Computed values

compound  case  theory  remark  reaction barrier measured from the adsorbed reactant [eV]
reaction Ru(CH3NC(CH2)NCH3)(Me-amd)(CO)2* → Ru(Me-amd)(CO)2* + CH3NC(CH2)NCH3* on Ru(10-11)  Me-amd: N,N'-dimethylacetamidinate  RPBE//rev-vdW-DF2  -  0.52
the reaction MoO2(C2H5)Cl* → MoO2(C2H4)Cl* + H* on Mo(110)  -  rev-vdW-DF2  this method missed its lab check  0.67